r²SCAN predicts that a 2D form of Zr3S5Te has an electron affinity of 5.09 eV.